- MgHg3STe3 (R3m): DFT-r2SCAN energy of formation -0.38 eV/atom